formula; method; remark; dissociation energy at 0 K [eV]
reaction CuCl(C₂H₄)⁺(g) → CuCl⁺(g) + C₂H₄(g); ωB97M-V//ωB97X-D3(BJ); "not checked against measurements; unsure, as CCSD(T) disagrees; the double hybrid and the other functionals disagree"; 2.17
gas-phase dissociation YCl2(OiPr)⁺ → YCl2⁺ + OiPr; ωB97M-V//ωB97X-D3(BJ); not checked against measurements; 2.29